{"compound": "unsupported 8-cation-layer ZrO₂ (112) slab cleaved from the tetragonal P42/nmc phase", "system": "Miller indices referred to a 3.6 × 3.6 × 5.2 Å cell, under +1.5% biaxial strain, clean surfaces", "method": "r²SCAN+rVV10", "remark": "not checked against measurements; it may have no barrier to the lower form; only metastable; the k-mesh can miss a band edge", "ionisation energy (mean of both faces) [eV]": 6.28, "EA (average of both surfaces) [eV]": 2.37, "computed E_gap (counting any surface states) [eV]": 3.91}
{"compound": "unsupported 5-cation-layer HfO₂ (1̄11) slab cleaved from the monoclinic P21/c phase", "system": "surface loading of 2 H₂O for every 44 Å² of each face", "method": "one-shot HSE06 on r²SCAN+rVV10 orbitals and geometries", "remark": "this method missed its lab check; sensitive to the arrangement of H; the k-mesh can miss a band edge", "ionisation energy I from bulk Ev (mean of top and bottom faces) [eV]": 7.28}